First-principles data

Cl₂/graphene (freestanding), not dissociated, surface concentration 0.77E14 cm-2 by r²SCAN+rVV10 → smallest interatomic distance between non-bonded adsorbate Cl and surface C atoms 2.94 Å, largest change in chlorine-chlorine bond length on adsorption 0.021 Å